We ran r2SCAN+rVV10 on Zn2CdMg2S5 in Cm, #8 and found that its formation enthalpy is -1.20 eV atom⁻¹.

When Hf4NiCa23O32 in Cmmm, #65 is calculated with DFT (r2SCAN), the formation enthalpy is -3.27 eV atom⁻¹.

When HoCoGa3Ge in I4/mmm is calculated with r2SCAN+rVV10, the formation enthalpy is -0.39 eV atom⁻¹.

We ran DFT (r2SCAN) on MnGa in P21 and found that its formation enthalpy is -0.13 eV atom⁻¹.

When NiCoHo in Imma, #74 is calculated with DFT (r2SCAN), the formation enthalpy is -0.28 eV atom⁻¹.

When Pt4LaB in P6/mmm, #191 is calculated with DFT (r2SCAN), the formation enthalpy is -0.89 eV atom⁻¹.

When ZnGa2Se4 in P-42m is calculated with DFT (r2SCAN), the formation enthalpy is -0.76 eV atom⁻¹.

We ran r2SCAN+rVV10 on Cd2Hg2MgSe5 in I-4m2, #119 and found that its formation enthalpy is -0.67 eV atom⁻¹.